[Eliashberg theory (on r2SCAN's linear response, with PBEsol's spin-orbit correction)] trigonal hafnium zirconium carbide (Hf2ZrC3) in P-3m1, trigonal: r2SCAN electronic specific heat coefficient γ, including any spin-orbit correction = 1.70 mJ/(mol K²), anisotropic Eliashberg T_c (r2SCAN, with any spin-orbit correction) = 0.0 K, λ_e-ph = 0.17, T_c from the isotropic Eliashberg equations using r2SCAN with any SOC correction applied = 0.0 K, product λ⟨ω²⟩ of EPC constant and mean square phonon frequency in r2SCAN, with any SOC correction = 440 meV², logarithmically averaged phonon energy ħω_log = 39.7 meV
[r2SCAN with the coupling to phonons] Nb2NiSi2 in C2/m, spin-orbit: if heavy: r2SCAN electronic specific heat coefficient γ, including any spin-orbit correction = 1.90 mJ/(mol K²)
[Eliashberg theory (on r2SCAN's linear response, with PBEsol's spin-orbit correction)] Ba3Ta4O12 in Im-3m: r2SCAN electronic specific heat coefficient γ, including any spin-orbit correction = 10.02 mJ/(mol K²), anisotropic Eliashberg T_c (r2SCAN, with any spin-orbit correction) = 0.0 K, λ_e-ph = 0.21, T_c from the isotropic Eliashberg equations using r2SCAN with any SOC correction applied = 0.0 K, product λ⟨ω²⟩ of EPC constant and mean square phonon frequency in r2SCAN, with any SOC correction = 498 meV², logarithmically averaged phonon energy ħω_log = 37.6 meV
[r2SCAN with the coupling to phonons] orthorhombic niobium germanide (Nb5Ge) in Cmmm, orthorhombic: r2SCAN electronic specific heat coefficient γ, including any spin-orbit correction = 15.12 mJ/(mol K²)